Calculated properties

gaseous tin dichloride (SnCl2), Cl atom (bonded to Sn; one of 2 alike), isolated molecule; RPBE ΔSCF on r2SCAN+rVV10 geometries; Cl 2p3/2 XPS binding energy on the vacuum scale with single-line experimental calibration 205.08 eV; E$_B$(Cl 2p3/2) − E$_B$(Cl 2p3/2, Cl bonded to H in HCl gas) -2.31 eV
SiOC(CH3)(CHC(CH3)(O)) adsorbed on Ru/Si-terminated CsCl-type RuSi(110); RPBE//rev-vdW-DF2 (remark: the same calculation in rev-vdW-DF2 missed its lab check); ΔE$_f$ [CH$_4$(g)/H$_2$O(g)/SiH$_4$(g)/H$_2$(g) reference] 6.15 eV
dangling bond on a Si atom back-bonded to three Si, near the interface between SiO$_2$ and Si-strained Si$_{0.75}$Ge$_{0.25}$(001), 0.8 Å into the Si0.75Ge0.25 from interface 2, total charge +1, reaction: Si-H → bare Si + H in a nearby bond; r2SCAN + transition-state theory with a kT/h prefactor (remark: one path at one site in one model; the products have a lower arrangement; the same calculation in HSE06 missed its lab check); zero-point-corrected log10 of the reverse reaction rate in s⁻¹ at 125 °C 6.2; zero-point-corrected log10 of the reverse reaction rate in s⁻¹ at 400 °C 9.2
amorphous Ga-Zn-O with Ga:Zn = 2:1, O atom (bonded to 3 Ga at 1.82 to 2.06 Å), defect-free, quenched sample 1; LAK on r2SCAN geometries (remark: such values missed their lab check; a learned potential made the glass); ¹⁷O quadrupolar coupling constant C_Q 4.98 MHz